Calculated properties

[GGA-PBEsol] BaZnAsF [P4/nmm, #129]: formation energy = -1.92 eV/atom
[PET-OMAD-S (machine-learned potential)] Na2CdPb [F-43m, #216]: formation energy = -0.15 eV/atom
[GGA-PBEsol] Sr2TlIO6 [R3]: formation energy = -1.63 eV/atom
[HSE] InGa2NAs2 [Imm2, #44]: formation energy = -0.14 eV/atom
[AM05] WNi3 [P63/mmc]: formation energy = -0.06 eV/atom
[BLYP] Hf10PbSi [C2/m, #12] (remark: doubtful: it includes the strain energy of another functional's geometry): formation energy = 0.00 eV/atom
[HSE] CrGeS2 [R-3m, #166] (remark: not the ground state): formation energy = -0.50 eV/atom
[LDA] Pb4Ta2O9 [P63/m] (remark: doubtful: it includes the strain energy of another functional's geometry): formation energy = -2.22 eV/atom
[rev-vdW-DF2] Al2SeS [Cm]: formation energy = -0.82 eV/atom
[PET-OMAD-S (machine-learned potential)] Mg2SnGeSe6 [R3, #146]: formation energy = -0.57 eV/atom
[optB88-vdW] In3ScAl2Sb6 [Pmm2] (remark: doubtful: it includes the strain energy of another functional's geometry): formation energy = -0.18 eV/atom
[OFR2] Y4NO3 [Pm-3m, #221]: formation energy = -2.74 eV/atom
[r²SCAN] MgZn2O3 [Immm]: formation energy = -1.75 eV/atom
[GGA-PBEsol] Sr2CuNi2 [Immm, #71]: formation energy = 0.00 eV/atom
[RPA@r2SCAN] AgAlTe2 [R-3m, #166]: formation energy = -0.30 eV/atom
[r²SCAN] Cs3RbAu2P2 [Pm, #6]: formation energy = -0.58 eV/atom
[HSE] Au2AgSn [P4/mmm, #123] (remark: doubtful: it includes the strain energy of another functional's geometry): formation energy = -0.06 eV/atom
[GGA-PBEsol] YScZn4 [C2/m]: formation energy = -0.23 eV/atom
[GGA-PBEsol] MgPtPdGe [Pmmm]: formation energy = -0.59 eV/atom
[LDA] K2SnPbF6 [Pm]: formation energy = -2.59 eV/atom
[optB86b-vdW] BaCuAgO2 [C2/c, #15] (remark: doubtful: it includes the strain energy of another functional's geometry): formation energy = -1.42 eV/atom
[LDA] InGeGaTe3 [I4mm, #107]: formation energy = -0.17 eV/atom
[MACE-MPA-0 (machine-learned potential)] ZnAlGaO4 [Imma, #74]: formation energy = -2.35 eV/atom
[GGA-PBEsol] Sn2ZnO3 [C2/m, #12]: formation energy = -1.09 eV/atom